DFT results

At the r²SCAN level, Mg4Sn3 [Immm, No. 71] shows a density of states at the Fermi level of 0.35 per eV per atom. At the r²SCAN level, SmPN3 [C2/c] shows a V/N of 12.5 Å^3/atom. According to r²SCAN+U, CrMoO7V [P-1, No. 2] has a ⟨q_Bader⟩(Cr) of 1.99 e, a ⟨q_Bader⟩(V) of 2.32 e, a ⟨q_Bader⟩(Mo) of 2.79 e and a ⟨q_Bader⟩(O) of -1.01 e. At the r²SCAN level, AlCa2Ni2 [C2/c, No. 15] shows an imaginary dielectric function ε2 (interband only) at 0.5 eV of 73, an imaginary dielectric function ε2 (interband only) at 0.75 eV of 52, an imaginary dielectric function ε2 (interband only) at 1 eV of 42, an imaginary dielectric function ε2 (interband only) at 1.25 eV of 27, an imaginary dielectric function ε2 (interband only) at 1.5 eV of 22 and an imaginary dielectric function ε2 (interband only) at 2 eV of 16. According to r²SCAN shifted to the HSE06 gap, trigonal C3Na4O11U has a refractive index at 589 nm (E ⊥ c) of 1.71 and a refractive index along the c axis at 589 nm of 1.61. When C3Na4O11U (phase not stated) is measured, the refractive index is 1.531 (at 589 nm, least principal value) and the refractive index is 1.645 (at 589 nm, middle principal value). At the r²SCAN shifted to the HSE06 gap level, PbMnPa2O8 [Cmmm] shows a n(0) of 2.48, an optical dielectric constant of 6.17, a RI at 589 nm of 2.47, a double refraction at long wavelengths of 0.341, a Δn(589 nm) of 0.878 and a threshold energy for direct absorption of 1 per micrometer of 1.19 eV. At the r²SCAN shifted to the HSE06 gap + SOC level, CaRb4S12U3 [Im-3m, No. 229] shows a direct absorption coefficient at 589 nm of 23 per μm and an ideal solar cell efficiency η (thickness L = 0.5 μm, direct absorption) of 29.5 %. According to r²SCAN, beta-CO3Rb2 (remark: elastically unstable) has a single-crystal elastic constant C11 of 18.0 GPa, a single-crystal elastic constant C12 of 18.6 GPa, a single-crystal elastic constant C13 of 15.2 GPa, a single-crystal elastic constant C22 of 64.9 GPa, a single-crystal elastic constant C23 of 17.7 GPa and a single-crystal elastic constant C33 of 42.3 GPa. According to r²SCAN, gamma-BeF4Na2 has a splitting of the top two valence bands of 0.00 eV. According to r²SCAN, KYbSiS4 [P21] has a me*[100] of 9.6 m₀. At the r²SCAN level, PdPt3V2 [Pmm2, No. 25] shows a single-crystal elastic constant C11 of 418 GPa, a single-crystal elastic constant C12 of 147 GPa, a single-crystal elastic constant C13 of 90.9 GPa, a single-crystal elastic constant C22 of 327 GPa, a single-crystal elastic constant C23 of 211 GPa and a single-crystal elastic constant C33 of 365 GPa. According to r²SCAN+U, Ag3Br7Pu [Cm, No. 8] has a mean Bader basin volume V_Bader of Ag of 24.2 Å^3, a mean Bader basin volume V_Bader of Pu of 19.5 Å^3 and a mean Bader basin volume V_Bader of Br of 37.5 Å^3. At the r²SCAN level, V2SiO7 [P63/m] shows a shear elastic modulus of 38.1 GPa, a Young's modulus E of 87.3 GPa, a Poisson's ratio ν of 0.15, a density of 2.74 g/cm³, an incompressibility K of 34.7 GPa and a universal anisotropic index of 1.7. At the r²SCAN+rVV10 level, ordered Hg0.5Cd0.5Se [Cm, No. 8] shows a single-crystal elastic constant C46 of 5.2 GPa. At the r²SCAN shifted to the HSE06 gap + SOC level, Bi2CsNaPt [Cmcm, No. 63] shows a n(0) of 3.80, an optical dielectric constant of 14.5, a RI at 589 nm of 3.15, a double refraction at long wavelengths of 0.431, a Δn(589 nm) of 0.484 and a threshold energy for direct absorption of 1 per micrometer of 0.98 eV. According to r²SCAN+rVV10, C16H14CdO7 [P-1] has a calculated min. direct gap of 3.04 eV.